Computed values

Ga vacancy with added H near the interface of Si3N4 on the polar faces of Al0.25Ga0.75N, cation-polar (0001) Al0.25Ga0.75N/Si3N4 interface #1, site 3.2 Å into Al0.25Ga0.75N by r2SCAN (remark: one site in one model; the defect moves or rebonds away from this site; includes a wider rearrangement of the stack; not checked against measurements) => E_bind(H) referenced to H interstitial 5.8 Å deep in Al0.25Ga0.75N, EF at valence-band maximum of Al0.25Ga0.75N, positive for binding 0.81 eV